Within HSE06+D3, C$_2$Br$_4$ [P2$_1$/c] (at p = 2 GPa) is found to have a conduction-band effective mass of 1.43 m_0. Within PBEsol+DMFT, Ag3Co5 [Pmm2] is found to have a calculated VBM–CBM gap of 0.00 eV. Within r²SCAN, Sc$_4$CoPd$_2$Zn [R$\bar{3}$m] is found to have a V/N of 17.3 Å^3/atom. KAl$_6$ [Pm$\bar{3}$m] was studied in PET-OMAD-S (machine-learned potential), where its V/N equals 33.8 Å^3/atom. Within PBEsol+DMFT, Re$_5$FeCo$_4$ [P4/mmm] is found to have a long-time d-shell moment in the paramagnet (maximum over sites) of 1.402 μ_B and a largest instantaneous d-shell magnetic moment of 2.102 μ_B. Within r²SCAN, Ga$_3$Al$_2$P$_2$Sb$_3$ [I$\bar{4}$m2] is found to have a shear sound speed (polycrystalline) of 2.968 km s⁻¹ and a Debye temperature from elastic wave velocities of 333.9 K. Within GGA-PBEsol, Mn4PdPtNi4 [P4/m] (remark: without LO-TO splitting) is found to have a highest Γ-point phonon frequency of 286 1/cm. Within RS-DDH, La$_2$Zr$_2$O$_7$ pyrochlore is found to have a calculated minimum direct band gap of 6.199 eV. D024 TiPt$_3$ ((0001) in-plane biaxial strain of +2%) was studied in r²SCAN (remark: doubtful: the average over energy may be far from the value at the Fermi level itself, and can even change the other way), where its density of electronic states g(E) within roughly 0.4 eV on either side of the Fermi level equals 0.516 states/eV per atom. Within HSE, HfTeSe4 [P2/m] (remark: doubtful) is found to have a hole eff. mass (directional harmonic avg.) of 0.162 m_0. Within PET-OMAD-S (machine-learned potential), Ir$_7$Pb [Fm$\bar{3}$m] is found to have a speed of sound (longitudinal, polycrystalline) of 5.202 km s⁻¹, a shear sound speed (polycrystalline) of 2.875 km s⁻¹ and a Debye temperature from elastic wave velocities of 387.3 K. CaCuBr$_6$ [R$\bar{3}$] was studied in GGA-PBEsol, where its calculated density equals 4.541 g/cc, its average distance from each atom to its closest neighbor equals 2.530 Å, its a-axis lattice constant equals 6.161 Å, its unit-cell parameter c equals 19.46 Å and its average first-shell bond length around the Br site equals 2.475 Å. Within r²SCAN+D3(BJ), AgSb$_2$F$_{12}$ [P$\bar{1}$] ((001) in-plane biaxial strain of +1.6%) is found to have a strain energy E$_s$ of 0.651 meV per atom and an average in-plane stress (tensile positive) of 0.520 GPa. Co$_4$PdCu [P$\bar{6}$] (uniaxial [11$\bar{2}$0] strain of +1.6%) was studied in PBEsol+DMFT, where its long-time d-shell moment in the paramagnet (maximum over sites) equals 1.172 μ_B, its largest instantaneous d-shell magnetic moment equals 1.716 μ_B and its effective mass enhancement equals 3.072. When unstrained TiB2 (P6/mmm) is measured, the band gap is 0 eV (a metal, no gap). Within HSE, TiB$_2$ [P6/mmm] (in the unit cell of CrB$_2$) is found to have a calculated VBM–CBM gap of 0.00 eV. CS14 [R-3m] (+3% biaxial strain in the (0001) plane, other dimensions held) was studied in r²SCAN+D3(BJ), where its conduction-band effective mass equals 0.62 m_0. ZrAgSn [P$\bar{6}$2m] was studied in r²SCAN, where its calculated density equals 8.492 g/cc, its average distance from each atom to its closest neighbor equals 2.841 Å, its a-axis lattice constant equals 8.066 Å, its unit-cell parameter c equals 3.309 Å and its average distance from the Sn site to its 12 nearest neighbors equals 3.100 Å. Within GGA-PBEsol, YPdGeSi [Cmcm] (+0.5% biaxial strain in the (010) plane) is found to have a V/N of 18.4 Å^3/atom. Within revM06, SrAg2SnS3Se [P1] (+1.5% uniaxial strain along [010]) is found to have a calculated minimum direct band gap of 3.559 eV. Within DFT-LDA, Pd$_2$CuAl [P4/mmm] (in the unit cell of Pd$_2$CuIn) is found to have a density of electronic states g(E) within roughly 0.2 eV on either side of the Fermi level of 0.203 states/eV per atom and an average band velocity magnitude at E$_F$ of 5.717 10⁵ m/s. Os$_4$Rh$_5$ [I4/mmm] was studied in AM05 (remark: doubtful: it includes the strain energy of another functional's geometry), where its ΔE$_f$ equals 0.03 eV per atom. Within HSE, ScAgO$_2$ [P3m1] is found to have a calculated minimum direct band gap of 3.363 eV. Within PET-OMat-S (machine-learned potential), TiTcPtAl [F$\bar{4}$3m] is found to have a V/N of 14.6 Å^3/atom. Within rev-vdW-DF2, Ti$_3$S$_4$Te$_2$ [P$\bar{3}$m1] is found to have a ΔE$_f$ of -1.23 eV per atom. PbRuO$_3$ [P6$_3$/mmc] was studied in GGA-PBEsol, where its ΔE$_f$ equals -1.03 eV per atom. Within SCAN, MgCdHg$_2$Se$_4$ [P3m1] (P3m1 configuration, 20% heteroatomic pairs) (remark: doubtful: the gap is so narrow that the bands may be crossed or inverted) is found to have a calculated VBM–CBM gap of 0.11 eV. Within HSE, MgSi$_2$O$_5$ [Cmcm] (in the unit cell of MgTi$_2$O$_5$) is found to have a calculated VBM–CBM gap of 4.56 eV. Within v2-sregTM, GaCoF$_6$ [R$\bar{3}$] (uniaxial [0001] strain of -1.5%) is found to have a net spin moment of 0.50 Bohr magnetons per atom. MgPd$_6$Al [P4/mmm] was studied in r²SCAN, where its elastic modulus C$_{33}$ equals 184.8 GPa, its elastic modulus C$_{44}$ equals 76.53 GPa, its ν$_{VRH}$ equals 0.383, its speed of sound (longitudinal, polycrystalline) equals 4.699 km s⁻¹, its shear sound speed (polycrystalline) equals 2.045 km s⁻¹ and its Debye temperature from elastic wave velocities equals 279.8 K. Within GGA-PBEsol, PbSnZn$_2$S$_4$ [R3m] is found to have a V/N of 19.9 Å^3/atom. Within GGA-PBEsol, Co$_4$Al$_2$Si$_3$Ge [Cm] is found to have a V/N of 12.3 Å^3/atom. Mo3Co3Cu [R3m] (at 16 GPa) was studied in r²SCAN, where its net spin moment equals 0.62 Bohr magnetons per atom.